Computed values

compound  symmetry  system  functional  remark  ionization potential (IP) [eV]
Cs2RbYBr6  Fm-3m  (110) surface  r²SCAN+rVV10  -  6.41
Cs3Au3As2(0001)  R-3m, rhombohedral  -  r²SCAN  -  2.15
scheelite-type barium molybdate(001)  I4_1/a, tetragonal  -  r²SCAN  -  7.14
HgGa2O4(100)  Fd-3m, cubic  -  r²SCAN  -  6.06
SeI2 (selenium diiodide)  P4_2/mnm, tetragonal  (110) surface  r²SCAN+rVV10  -  5.50
NaPF6 (sodium hexafluorophosphate)  Fm-3m, cubic  (100) surface  r²SCAN  -  9.84
MgAl2GeN4(102)  I-42m, tetragonal  -  r²SCAN  -  5.13
Bi2(SeO3)2(SeO4)  C2/c  (310) surface  r²SCAN+rVV10  -  6.75
Al3BN4(010)  Cm, monoclinic  -  r²SCAN  -  5.46
Ba3P6O6N8(10-10)  P-3, trigonal  -  r²SCAN  -  5.25
PbZnF6(01-12)  R-3, rhombohedral  -  r²SCAN  -  9.90
LiScSe2(0001)  R-3m, rhombohedral  -  r²SCAN+rVV10  -  4.14
SmHfF7  P21  (001) surface  r²SCAN+rVV10  4f levels left out  10.51
wülfingite (zinc hydroxide)  -  (101) surface  r²SCAN+rVV10  -  5.88
MgCdS2(112)  P-4m2, tetragonal  -  r²SCAN+rVV10  -  6.52
GaAl(PO4)2(10-14)  P3_121, trigonal  -  r²SCAN  -  8.12
As2TeS2(201)  C2/m, monoclinic  -  r²SCAN+rVV10  -  5.56
hexagonal Y2O2S  P-3m1  (01-11) surface  r²SCAN  -  5.40
Zn5TeSe4(120)  I-4, tetragonal  -  r²SCAN+rVV10  -  5.81
Ga2Si2O7(100)  P2_1/c, monoclinic  -  r²SCAN  -  8.45
ZrSnO4(111)  P2/c, monoclinic  -  r²SCAN  -  7.20
Tl2NiMn2O6(0001)  R-3, rhombohedral  -  r²SCAN+U  -  4.74
MgSn2O5  Cmcm  (110) surface  r²SCAN  -  7.03
AgMg2AlSe4(102)  I-42m, tetragonal  -  r²SCAN  -  5.86